Computed values

r²SCAN gives tetragonal C2 Hf2 Nb3 (#139) a formation energy of -0.57 eV per atom.